| crystal | functional | breaking C–C bond length in the transition state [angstrom] | transition-state imaginary-mode wavenumber with immobile slab atoms, sign dropped [cm^-1] | total net Bader charge of the adsorbed species in the TS geometry [e] | ΔE$_{ZPE}$‡ for the forward reaction [eV] |
|---|---|---|---|---|---|
| dissociation step *CCHCHCHC → *CHCHC + *CHC on the (211) facet of Rh | rev-vdW-DF2 | 2.01 | 493 | -0.83 | -0.09 |
| the reaction CH2C(C)CC* → CH2CCC* + C* on Ru(0001) | rev-vdW-DF2 | 1.91 | 351 | -1.19 | -0.09 |
| cyclo[CCCH$_2$CH$_2$CCCH$_2$CH](ads) → CCH$_2$CH$_2$CCCH$_2$CHC(ads) on Ir(111) | rev-vdW-DF2 | 1.93 | 586 | -0.68 | -0.07 |